First-principles data

formula & symmetry & system & method & remark & result \\
\hline
ZnI₂O₆ & #143 & - & PBE+D3(BJ) & doubtful & directional harmonic mean hole mass ⟨1/mh*⟩⁻¹ 1.899 mₑ \\
GeSb2S2Te2 & R3m & - & DFT (LDA) & doubtful & directional harmonic mean hole mass ⟨1/mh*⟩⁻¹ 0.761 mₑ \\
MgCdZn₂O₄ & #38 & - & DFT (LDA) & - & directional harmonic mean hole mass ⟨1/mh*⟩⁻¹ 0.533 mₑ; G_Hill 23.46 GPa; modulus of elasticity (Hill average) 66.23 GPa; highest Γ-point phonon frequency of the simulation cell 606.3 cm-1; ΔH_mix relative to MgZnO₂ (Cmmm) and CdZnO₂ (Cmmm) 13.45 meV/atom \\
In₄GaP₄As & #8 & - & PBE+D3(BJ) & - & directional harmonic mean hole mass ⟨1/mh*⟩⁻¹ 0.133 mₑ \\
NaLiTaNbO6 & R3 & - & DFT (PBEsol) & - & directional harmonic mean hole mass ⟨1/mh*⟩⁻¹ 2.788 mₑ \\
InSbSTe₂ & #160 & sheet, thickness 1 layer & PBE+D3(BJ) & doubtful: the gap is so narrow that the bands may be inverted & directional harmonic mean hole mass ⟨1/mh*⟩⁻¹ 0.350 mₑ \\
Ba₂HfZrO₆ & #123 & - & mBJ & doubtful & directional harmonic mean hole mass ⟨1/mh*⟩⁻¹ 1.468 mₑ \\
MgCd₂Pb₃O₆ & #44 & - & rVV10 & doubtful: the gap is so narrow that the bands may be inverted & directional harmonic mean hole mass ⟨1/mh*⟩⁻¹ 1.096 mₑ \\
MgInAlO4 & R3m & - & DFT (PBEsol) & - & directional harmonic mean hole mass ⟨1/mh*⟩⁻¹ 2.507 mₑ; G_Hill 67.34 GPa; modulus of elasticity (Hill average) 178.1 GPa; elastic tensor component C11 255.5 GPa; elastic tensor component C12 132.2 GPa \\
CdZnAlGa₃O₈ & #160 & - & PBEsol+U & doubtful & directional harmonic mean hole mass ⟨1/mh*⟩⁻¹ 1.053 mₑ \\
Cd3ZnTe2Se2 & Cmm2 & - & GLLB-SC & - & directional harmonic mean hole mass ⟨1/mh*⟩⁻¹ 0.228 mₑ \\
InAlO₃ & #160 & - & DFT (r2SCAN) & doubtful & directional harmonic mean hole mass ⟨1/mh*⟩⁻¹ 1.540 mₑ \\